Q: What does r2SCAN give for ZrCo6Ga6 (Immm)?
A: The plasma frequency is 1.26 eV, the rms Fermi velocity is 1.94 ×10⁵ m/s, the resistivity times mean free path is 66.0 ×10⁻¹⁶ Ω m², the lowest plasma frequency is 0.92 eV, the highest plasma frequency is 1.64 eV and the resistivity times mean free path along best axis is 39.7 ×10⁻¹⁶ Ω m².

Task: estimate the r2SCAN result for MnCo2InC (P4/mmm).
Answer: plasma frequency 1.75 eV, rms Fermi velocity 1.99 ×10⁵ m/s, resistivity times mean free path 36.9 ×10⁻¹⁶ Ω m², lowest plasma frequency 1.56 eV, highest plasma frequency 2.08 eV and resistivity times mean free path along best axis 27.3 ×10⁻¹⁶ Ω m²